First-principles data

compound; space group; system; theory; remark; result
amorphous indium gallium oxide with an atomic In:Ga ratio of 2:1; -; "O atom (bonded to 4 In; to 4 In and 1 Ga without the defect; 2.68 Å from the defect) at an O vacancy holding two H (charge +2; as one H on metal and a hydroxyl; the missing O was bonded to 1 In and 2 Ga; nearest metals Ga at 2.0 Å, Ga at 2.1 Å, In at 2.4 Å, In at 3.0 Å and Ga at 3.7 Å)"; LAK on r2SCAN geometries; "such values missed their lab check; a learned potential made the glass; the sign means little, as η is near 1"; NQCC C_Q for ¹⁷O -1.24 MHz
monoclinic ZrO2; P21/c; Cr on Zr's site, charge -2, spin 2, about C1 symmetry, nucleus: O with 1 Cr at 2.00 Å and 2 Zr at 2.00 to 2.10 Å, 2.0 Å from the atom with the most spin; DD-PBE0 on HSE06 geometries; -; "¹⁷O isotropic hyperfine coupling constant 2.91 MHz; A_dip(¹⁷O) (A∥ = A_iso + 2A_dip) 0.27 MHz; ¹⁷O quadrupole coupling constant -0.64 MHz; N↑ − N↓ in the atom's Voronoi cell 0.028 electrons"
diamond cubic Si; -; Au at a substitutional site adjacent to N at a substitutional site, μ_tot(q = +1) = 1 μB, μ_tot(q = 0) = 2 μB; HSE06; the spin is unsure; "configuration-coordinate difference ΔQ between the q = +1 and q = 0 equilibrium geometries 1.67 amu^½ Å; maximum atomic displacement between charge states +1 and 0 0.10 angstrom"
amorphous In-Ga oxide (In:Ga = 1:5); -; "Ga atom (bonded to 4 O and 1 H; to 4 O without the defect; 1.94 Å from the defect) at an O vacancy with one H 4.1 Å away (charge +1; as H on metal; the missing O was bonded to 3 Ga; the metals nearest to the vacant site are Ga at 2.2 Å, Ga at 2.6 Å, Ga at 2.9 Å, Ga at 3.1 Å and Ga at 3.1 Å)"; HSE06 on r2SCAN geometries; "such values missed their lab check; a learned potential made the glass"; C_Q(⁷¹Ga) -21.5 MHz
Al2O3 on (0001) Al0.25Ga0.75N; -; "Ga atom (bonded to 1 O at 1.93 Å and 3 N at 1.94 to 1.95 Å; bonded to the added O; 1.6 Å into the Al0.25Ga0.75N from the interface at the N face (000-1) of Al0.25Ga0.75N) at an N dangling bond (backed by three Ga) with O in place of the N (charge 0; 1.2 Å into the Al0.25Ga0.75N from the interface at the N face (000-1) of Al0.25Ga0.75N) in a stack"; r2SCAN ΔSCF on HSE06 geometries; "atoms' shifts narrowly missed their lab check; one small model of the interface; the glass has partly ordered"; Ga 2p core-level shift relative to the mean binding energy inside defect-free Al0.25Ga0.75N 0.34 eV
previously adsorbate-free (110) face of rutile-structure GeO2 loaded with 8.4 HCl per square nanometer; -; A = 1.07 nm² per surface cell; rev-vdW-DF2//r2SCAN+rVV10; sensitive to the slab's thickness; ΔV_vac relative to the unmodified surface, referenced to the bulk-like potential in the slab interior 0.30 eV
Si dangling bond with back-bonds to two Si and one Ge near the interface between the HfO2/SiO2 bilayer and Si0.75Ge0.25(001) pseudomorphic to Si; -; 0.4 Å into the Si0.75Ge0.25 from interface 1, the upper (001) face of Si0.75Ge0.25 against SiO2, total charge 0, reaction: Si-H + HF → Si-F + H2; HSE06; "one path at one site in one model; not checked against measurements"; backward barrier 2.51 eV
clean rutile SnO2(110); -; "surface Sn atom (bonded to 5 O, and to F of the adsorbate; 1.5 Å below the adsorbate-free surface's top heavy atom) beside reacted MoF6 (split into F5Mo (on O and Sn) and F (on Sn)), adsorbate coverage of 0.78 per nm²"; r2SCAN ΔSCF on r2SCAN+rVV10 geometries; "its lab check passed, but had no case like this; its calibration, in a metal, may not carry over; other products may be lower; less sure, as electrons probably drifted into a level that the hole pulls down"; Sn 3d5/2 core-level binding energy (CLBE, from the surface's pre-adsorption vacuum level, aligned to one measured peak) 493.65 eV